Calculated properties

When the H-elimination step cyclo[CCHCH(O)CH2CH2CH]* → cyclo[CCCH2CH2CH(O)CH]* + H* on an Ru(0001) slab is calculated with rev-vdW-DF2 (remark: this method missed its lab check), the activation energy from the adsorbed reactant is 0.44 eV.
We ran r2SCAN+rVV10//rev-vdW-DF2 on the reaction Ta(CH3C(CH2)(CH3)N)(N(CH3)2)3* → Ta(N(CH3)2)3* + CH3C(CH2)(CH3)N* on Al-terminated Al3Ta(110) (remark: the same calculation in rev-vdW-DF2 missed its lab check) and found that its activation energy from the adsorbed reactant is 2.36 eV.
We ran r2SCAN+rVV10//rev-vdW-DF2 on cyclo[CH(SiCl)CHCHCHCH](ads) → C5H5(ads) + SiCl(ads) over Si-terminated NbSi2 (10-12) (remark: the same calculation in rev-vdW-DF2 missed its lab check; the barrier may be too low, as DFT didn't follow the whole path) and found that its activation energy from the adsorbed reactant is 0.54 eV.
We ran optB88-vdW//rev-vdW-DF2 on the reaction Co(Me-amd)* → Co* + Me-amd* on Co/Si-terminated CoSi(100) (Me-amd: N,N'-dimethylacetamidinate) (remark: the same calculation in rev-vdW-DF2 missed its lab check) and found that its activation energy from the adsorbed reactant is 0.60 eV.
When SiCl2OH(ads) → SiClOH(ads) + Cl(ads) on Si-terminated tetragonal WSi2(112) is calculated with RPBE//rev-vdW-DF2 (remark: the saddle is mainly another motion than the bond's breaking), the activation energy from the adsorbed reactant is 0.27 eV.
When the reaction cyclo[CH2CH2CH2CHCH2CH2CHCH]* → cod* + H* on Si-terminated PtSi(011) (axes b < a < c) (cod: 1,5-cyclooctadiene) is calculated with rev-vdW-DF2 (remark: this method missed its lab check), the activation energy from the adsorbed reactant is 1.89 eV.
When the reaction Al(C2H5)(dmap)* → Al(C2H5)* + dmap* on Al-terminated θ-CuAl2(001) (dmap: 1-dimethylamino-2-propoxide) is calculated with r2SCAN+rVV10//rev-vdW-DF2 (remark: the same calculation in rev-vdW-DF2 missed its lab check; DFT didn't follow the whole path), the activation energy from the adsorbed reactant is 1.21 eV.
When the decomposition of surface-bound CF3C(O)CO to surface-bound CC(CF3)O and oxygen adatom on Rh(211) is calculated with r2SCAN+rVV10//rev-vdW-DF2 (remark: the same calculation in rev-vdW-DF2 missed its lab check; the slab's lower magnetic state isn't used), the activation energy from the adsorbed reactant is 0.72 eV.